formula  symmetry  system  method  remark  result
Pd4Si (101) surface  P4/nbm, #125  9.1 Å thick film  MS-B86bl  doubtful: it includes the strain energy of another functional's geometry  surface energy 1.5 J/m2
DyPd2Pb  Fm-3m, #225  -  PBEsol+U  doubtful: the run may have ended in a false, metastable or unconverged electronic or spin state  density of states within about 0.4 eV of the Fermi level 1.286 states/eV per atom; spin polarisation near the Fermi level -61.25 %; largest spin moment on one atom 4.373 μB
Ti2V3C4  C2/m, #12  substitutional tantalum impurity at the vanadium site (6-fold site), 1 out of 9  r²SCAN  -  density of states within about 0.4 eV of the Fermi level 0.420 states/eV per atom
W6Ag (10-10) surface  R-3, #148  10.3 Å thick film  r2SCAN+SOC  doubtful: it includes the strain energy of another functional's geometry  surface energy 2.9 J/m2
elemental rhodium  -  (0001) surface slab, thickness ≈ 13 Å, Pd substituted for the outermost Rh  EV93  -  work function 4.4 eV
ZrCuSi  Pnma, #62  -  HSE06  -  density of states within about 0.4 eV of the Fermi level 0.326 states/eV per atom
CaBiS2Cl  C2/m, #12  -  MACE-MPA-0 (machine-learned potential)  without LO-TO splitting  highest zone-center phonon 310 cm-1
Ga2BAs3 (100) surface  I-4m2, #119  9.4 Å thick film  MS-PBEl  doubtful: it includes the strain energy of another functional's geometry  surface energy 0.6 J/m2